First-principles data

We ran r2SCAN meta-GGA on YIrAl₂ [Cmcm] and found that its electric field gradient Vzz at Ir is -7.08 ×10²¹ V/m², its EFG asymmetry (Ir) is 0.69, its Ir quadrupolar coupling constant CQ (absolute value) is 140 MHz and its highest Ir NQR frequency is 75.1 MHz.
We ran r2SCAN meta-GGA on Ca8Au2N3 [C2/m] and found that its electric field gradient Vzz at Au is 5.00 ×10²¹ V/m², its EFG asymmetry (Au) is 0.17, its Au quadrupolar coupling constant CQ (absolute value) is 66.2 MHz and its highest Au NQR frequency is 33.3 MHz.
When SrAu2P4 [Fddd] is calculated with r2SCAN meta-GGA, the electric field gradient Vzz at Au is -75.8 ×10²¹ V/m² and the EFG asymmetry (Au) is 0.10.
We ran r2SCAN meta-GGA on SrAu₂Si [Cmcm] and found that its electric field gradient Vzz at Au is -22.0 ×10²¹ V/m² and its EFG asymmetry (Au) is 0.54.